We ran r²SCAN+rVV10 on single Cs atom on free-standing monolayer 1H-MoSe₂ with a V_MoSe3 vacancy complex (one Mo and three neighbouring Se, cut from the upper face) (at the first-order saddle point of the penetration path) and found that its deformation energy of the sheet is 2.68 eV.
When single Pb atom on suspended single-layer GaSe with one V_Se in the top face (at the first-order saddle point of the penetration path) is calculated with r²SCAN+rVV10, the deformation energy of the sheet is 4.28 eV.